Computed values

Within r²SCAN, Sr$_{3}$Ga$_{2}$Sn$_{4}$ in #12 is found to have a nearest-neighbour Ga–Sn distance of 2.74 Å, a nearest-neighbour Sr–Ga distance of 3.28 Å and a nearest-neighbour Sr–Sn distance of 3.37 Å.